Calculated properties

PBEsol predicts that the (110) surface of HfTiCu [P4/nmm] (8.6 Å film) has a work function of 4.03 eV.
PBEsol gives IrRh6Zn [P4/mmm] a density of states within about 0.4 eV of the Fermi level of 1.055 states/eV per atom.
BEEF-vdW predicts that a neutral vacant Ni site (VNi) (site 2 of 3) in SrLa2Ni9 [R-3m, #166] (simulation box of 36 atoms) (remark: doubtful) has a net spin moment of the cell of 0.078 μB.
HSE06 predicts that a neutral Mg-on-In antisite (MgIn) (site 4 of 4) in SrMg2In9 [P4/mmm, #123] (24-atom supercell, referenced to the pure elements) (remark: doubtful: it includes the strain energy of another functional's geometry) has a defect formation energy of -0.07 eV.